Calculated properties

Within hybrid DFT (HSE06), substitutional P on the O site in rhombohedral ZnInGaO4 (indium gallium zinc oxide) [R3m, no. 160] (on the 3a site with 3 Ga neighbours at a mean 1.91 Å) is found to have a minimum P–O interatomic distance in charge state +5 of 1.53 angstrom, a distance of the P atom from the lattice site, charge +5 of 1.50 angstrom, a minimum P–O interatomic distance in charge state +3 of 1.55 angstrom, a distance of the P atom from the lattice site, charge +3 of 1.83 angstrom, a minimum P–O interatomic distance in charge state +1 of 1.66 angstrom and a distance of the P atom from the lattice site, charge +1 of 0.71 angstrom. Within HSE06 on r2SCAN geometries, the (10-10) inversion domain boundary with the Holt structure in hexagonal BN (boron nitride) [P6_3mc, no. 186] (repeated every 31 Å) (remark: not checked against measurements) is found to have a calculated decrease in band gap of 1.410 eV, a valence band edge shift with respect to the perfect crystal of 1.261 eV, a conduction band offset relative to the perfect crystal (positive upward) of -0.149 eV and a calculated reference band gap, defect-free bulk of 6.521 eV. The etch step *AlF2 + HF(g) → *AlF2-F + H (on 1 O) (HF splitting its H-F bond; once the site has reacted with 2 HF) on clean α-Al2O3(0001) (1.37 nm² cell) was studied in rev-vdW-DF2//r2SCAN+rVV10 (remark: not checked against measurements), where its ΔE from the separated reactants to the product equals -3.19 eV. Within r2SCAN+rVV10//rev-vdW-DF2, the elementary step SiF4* + * → SiF3* + F* on C54-TiSi2(111) with Si termination (remark: the same calculation in rev-vdW-DF2 missed its lab check; DFT didn't follow the whole path) is found to have an intrinsic activation energy of the surface step, from the adsorbed reactant of 0.83 eV and a saddle-point energy with respect to the gaseous reactant of 0.60 eV. gaseous TaCl5(SMe2) (name: pentachloro(dimethyl sulfide)tantalum) was studied in binary-encounter-Bethe (BEB) theory on Hartree-Fock orbitals with an ωB97M-V threshold (remark: not checked against measurements; Hartree-Fock's electronic state may differ from DFT's), where its Maxwellian-averaged ionization rate coefficient at an electron temperature of 2 eV equals 4.2e-16 m³/s, its Maxwellian-averaged ionization rate coefficient at an electron temperature of 3 eV equals 4.2e-15 m³/s, its Maxwellian-averaged ionization rate coefficient at an electron temperature of 5 eV equals 3.2e-14 m³/s and its Maxwellian-averaged ionization rate coefficient at an electron temperature of 10 eV equals 1.8e-13 m³/s. Within rev-vdW-DF2, an adlayer of atomic Mo on Mo(110) (1.12 nm² cell) (remark: lies above a mixture of thinner and denser layers in rev-vdW-DF2) is found to have a Φ(θ = 8.9 nm⁻²) of 4.33 eV, an average Bader charge per adsorbate at a coverage of 8.9 nm⁻² of -0.08 e, a Φ(θ = 10.7 nm⁻²) of 4.49 eV, an average Bader charge per adsorbate at a coverage of 10.7 nm⁻² of -0.08 e, a Φ(θ = 12.5 nm⁻²) of 4.59 eV and an average Bader charge per adsorbate at a coverage of 12.5 nm⁻² of -0.08 e. a 6-atom Al cluster on TiN(111) capped by 1 ML O occupying the N sites of the following layer (lowest form found, unreacted with the surface) was studied in r2SCAN+rVV10 (remark: this method missed its lab check; a larger cell may hold a lower, longer shape; an idealized termination), where its energy released per atom when isolated adatoms aggregate into the cluster (positive if exothermic) equals -0.26 eV, its detachment energy of one atom to an isolated adatom equals -0.44 eV, its energy per metal atom referenced to the bulk phase of the metal equals 0.27 eV, its cluster binding energy per atom with respect to atoms in vacuum (> 0 if bound) equals 3.47 eV, its dissociation energy into adsorbed 4-atom and 2-atom clusters equals -0.63 eV and its dissociation energy into adsorbed 3-atom and 3-atom clusters equals -0.04 eV. Within hybrid DFT (HSE06), C on Si's site next to interstitial Cu in diamond cubic Si [Fd-3m] (net spin 1 μB at charge 0 and 0 μB at charge -1, in a metastable form at charge 0) (remark: one charge is never the lowest (negative U); the pair isn't bound at some charges; such energies were too low in their lab check) is found to have a vertical optical ionization energy, electron to the conduction band, initial charge state -1 of 0.83 eV, a vertical optical emission energy, defect to valence band, charge -1 before capture of 0.31 eV and an E_opt (vertical), hole photoionization to the valence band from charge 0 of 1.11 eV. the PtSi(010)/TaN(111)/PtSi(010) sandwich with MnP-type PtSi and 7 atomic planes of Ta-terminated rock-salt TaN (listed from the bottom up, matched at 1:4:1 surface cells, strained by up to 2.9%, each crystal's close-packed rows turned from the last one's by 15° then 15°) was studied in DFT (r2SCAN) (remark: an idealized interface; a layer is distorted or partly rebuilt), where its vertical distance between the facing atomic planes of TaN and the PtSi below it equals 2.19 angstrom, its minimum Si–N separation across the lower PtSi/TaN interface equals 3.29 angstrom, its minimum Si–Ta separation across the lower PtSi/TaN interface equals 2.59 angstrom, its minimum Pt–N separation across the lower PtSi/TaN interface equals 3.48 angstrom and its minimum Pt–Ta separation across the lower PtSi/TaN interface equals 2.67 angstrom. lone iron atom on a free-standing one-layer 1T-HfS2 membrane with two S vacancies, one in each face and as near each other as possible (at the transition state for passing through) was studied in r2SCAN+rVV10 (remark: the spin state depends on the k-mesh), where its site-projected moment of Fe (Hirshfeld scheme) equals 2.33 μB and its total magnetisation equals 0 μB. the gas-phase dissociative electron attachment e⁻ + SiEtCl3 → SiCl3⁻ + C2H5 was studied in ωB97M-V//ωB97X-D3(BJ) (remark: not checked against measurements), where its E_th (thermochemical, 0 K) equals 0.90 eV. Within r2SCAN ΔSCF on r2SCAN+rVV10 geometries, an F atom (in F4S, which has no bond to the surface; bonded to S; F-S 1.56 Å; one of 2 alike) of reacted SF6 (split into F4S (with no bond to the surface) and 2 × F (on Si)) on Si0.5Ge0.5(100)(2×1) surface with one hydrogen atom bonded to each end of every dimer (coverage 0.82 per nm²) (remark: not checked against measurements; one random arrangement of the alloy; other products may be lower) is found to have an initial-state F 1s chemical shift referenced to S-bonded F in the free SF6 molecule of 0.28 eV. Within r2SCAN with HSE06 band edges + a polaron self-interaction correction, substitutional Gd on the Ga site in alpha-gallium oxide is found to have a zero-phonon line for electron capture in charge state +1 of 3.74 eV, a lattice relaxation energy for electron capture by the +1 charge state of 1.29 eV, an average phonon energy ⟨ħω⟩ for electron trapping at a defect of charge +1 of 63 meV, a lower bound on the Huang–Rhys factor S for electron capture in charge state +1 of 20.5, a classical barrier height E_b for radiationless electron capture at defect charge +1 of 1.18 eV and an emission FWHM at 300 K for electron capture in charge state +1 of 0.73 eV. Within r2SCAN on r2SCAN+rVV10 geometries, tetragonal BaTiO3 with Mn replacing Ti at the 180° domain wall on (100) (with a and b clamped to SrTiO3, charge 0, defect at (0.5, 0.5, 0.5) of the non-polar parent's cell, one defect per 65 Å² of wall) (remark: not checked against measurements) is found to have a trapping energy of the defect at the domain wall, positive if attractive of 0.010 eV and an absolute energy difference between the two domains of 0.000 eV. a single P adatom on a MoS2 monolayer was studied in transition-state theory on r2SCAN+rVV10 (remark: this method missed its lab check on barriers), where its single-path hopping rate in the most favorable direction at 25 °C equals 43 s⁻¹, its single-path hopping rate in the most favorable direction at 100 °C equals 4900 s⁻¹, its single-path hopping rate in the most favorable direction at 250 °C equals 1.1e+06 s⁻¹ and its single-path hopping rate in the most favorable direction at 400 °C equals 2.2e+07 s⁻¹. Within ωB97M-V/C-PCM//B3LYP-D4, Si–N bond cleavage by H3PO4 at Si(OH)2-NH in the Si(OH)2NH(SiH2NH)2 ring (silicon nitride cluster model) in aqueous solution (3 further explicit waters, etchant at 1 mol/L, associative path) (remark: this method missed its lab check) is found to have a G_rel of the 3rd TS (Si-N bond-breaking step, T = 25 °C, zero at isolated reactants) of 21.8 kJ/mol and a product-complex free energy at 25 °C, referenced to the free reactants of -48.2 kJ/mol.